Simulation summary

* single Al adatom at an A step (with a square microfacet) of Rh(111): transition-state theory on RPBE with PBEsol's prefactor (remark: the same calculation in r2SCAN+rVV10 missed its lab check on barriers) terrace diffusion hop rate per path at 25 °C 3.3e+09 s⁻¹, terrace diffusion hop rate per path at 100 °C 1.4e+10 s⁻¹, terrace diffusion hop rate per path at 250 °C 6.9e+10 s⁻¹, terrace diffusion hop rate per path at 400 °C 1.7e+11 s⁻¹
* a-InGaO (In:Ga = 3:1), O atom (bonded to 3 In; to 3 In and 1 Ga without the defect; 3.20 Å from the defect) at an O vacancy (charge +2; the missing O was bonded to 2 In and 2 Ga; nearest metals Ga at 2.2 Å, Ga at 2.3 Å, In at 2.3 Å, In at 2.4 Å and Ga at 3.6 Å): LAK on r2SCAN geometries (remark: such values missed their lab check; a learned potential made the glass) C_Q(¹⁷O) 4.39 MHz
* amorphous In-Ga-Zn oxide (In:Ga:Zn = 1:3:6), O atom (of a hydroxyl; neighbours Ga at 1.93 Å (which has 4 O), Ga at 1.98 Å (4 O); H at 0.975 Å; 0.98 Å from the defect) at interstitial H (charge +1; as a hydroxyl; nearest metals Ga at 2.4 Å, Ga at 2.5 Å, Zn at 2.8 Å, In at 3.4 Å and Zn at 3.5 Å): HSE06 ΔSCF on r2SCAN geometries (remark: a learned potential made the glass; without the cell's charged background, about 0.2 eV higher per unit of positive charge) ΔEB(O 1s) with respect to the pristine-film O average 2.64 eV
* oxidative addition Ru(CH2CHCH2)2(g) + SiH2Cl2(g) → Ru(CH2CHCH2)2(SiH2Cl)Cl(g): r2SCAN-D4//ωB97X-D3(BJ) (remark: the same calculation in ωB97M-V missed its lab check on activation energies) relative enthalpy ΔH of the singlet TS in step 2 of 2 at 298 K (separated reactants as zero) -55.5 kJ mol⁻¹
* hexagonal lanthanum oxide (P-3m1, No. 164), Pd_i center, in the lowest form on its migration path: HSE (remark: a rival form or path lies close; not checked against measurements) lowest eigenvalue of the elastic dipole tensor in charge state +2, with the Fermi level at the VBM (positive for lattice expansion) 8.5 eV, elastic dipole P_mid (intermediate eigenvalue, positive for outward expansion of the crystal), charge +2, EF = VBM 12.3 eV, largest principal elastic dipole component, q = +2, Fermi level referenced to and set at the VBM (positive sign for lattice dilation) 19.4 eV
* hydroxylated α-cristobalite SiO2(101) (single silanols, 4.9 OH/nm²), band of the O-H stretch of OH bonded to Sn (one mode per cell) at the reacting site after the step Sn-O-H* + HfCl4 → Sn-O-HfCl3* + HCl (earlier: SnCl4 binds at O-H and loses Cl as HCl, then H2O replaces the grafted group's Cl with OH, releasing HCl (three times)), 1.6 nm² cell: r2SCAN+rVV10 (remark: such values missed their lab check in r2SCAN+rVV10; the product may have lower forms) band position (harmonic approximation) 3798 cm-1, band position with Morse anharmonic correction 3613 cm-1, harmonic band position after H → D exchange 2765 cm-1
* amorphous AlF3, ligand transfer F* + Hacac → acac* + HF, which hands acac to a top Al atom (originally bonded to 5 F), 1.39 nm² cell: r2SCAN+rVV10 (remark: not checked against measurements; one site of one small amorphous model; the product has a lower form) ΔE (separated reactants → separated products) 0.76 eV, ΔE_des of the gaseous product 1.85 eV
* amorphous SiO2 with an amorphous HfO2 overlayer, O atom (bonded to 3 Hf at 2.00 to 2.29 Å; 2.4 Å from the defect's centre; 1.7 Å into the amorphous HfO2 from the interface) at interstitial H (charge -1; 0.4 Å into the amorphous SiO2 from the interface) in a stack: PBEsol ΔSCF on HSE06 geometries (remark: atoms' shifts narrowly missed their lab check; one small model of the interface; includes a wider rearrangement of the stack; not converged with the cell's size) O 1s chemical shift relative to the same atom in the absence of the defect -1.41 eV, initial-state contribution to the O 1s core-level shift relative to the same atom without the defect -0.90 eV
* clean α-Al2O3(0001), Co atom (bonded to 5 C and Co, and to Al of the surface) of intact adsorbed dicobalt hexacarbonyl tert-butylacetylene, coverage 0.73 per nm²: r2SCAN ΔSCF on r2SCAN+rVV10 geometries (remark: not checked against measurements; a bond of the surface opens; less sure for a transition metal in a compound) initial-state part of the Co 2p3/2 shift (relative to Co bonded to 5 C and Co in gaseous CCTBA) 0.92 eV
* bare W(110) surface, C atom (in C4H10AlO; bonded to H, O and 2 C) of the adsorbed product of the step AlMe2(OiPr) → AlMe(OiPr)* + Me*, coverage 0.88 per nm²: PBEsol ΔSCF on r2SCAN+rVV10 geometries (remark: its lab check passed, but had no case like this; the product may have lower forms) C 1s binding energy (referenced to the Fermi level, calibrated to one measured line) 286.28 eV
* crystalline BAs (F-43m) containing 3.12 O_As impurities per hundred As sites (1.1×10²¹ cm⁻³), periodic array of neutral dopants, at the undoped r2SCAN lattice, site symmetry mm2, no spin-orbit coupling: LAK on r2SCAN geometries (remark: not checked against measurements; another form is close in energy, and other methods may prefer it) doping-induced valence band edge shift (aligned at the host cores) -0.082 eV, Bloch spectral weight of the VB edge 73 %, O character of the VBM 2.7 %, valence band edge spin splitting (minority minus majority) -0.012 eV
* wurtzite aluminum nitride (P63mc, No. 186), Ca_Al–Zn_Al, charge 0, spin 1, about C1 symmetry, nucleus: N with 3 Al at 1.90 to 1.94 Å and 1 Ca at 2.23 Å, with the most spin: DD-PBE0 on HSE06 geometries isotropic hyperfine parameter A_iso of ¹⁴N 11.1 MHz, nitrogen-14 anisotropic hyperfine parameter (A∥ − a)/2 17.8 MHz, ¹⁴N quadrupole coupling constant e²qQ/h 5.16 MHz, ∫(ρ↑ − ρ↓) dV over the atom's Voronoi cell 0.748 electrons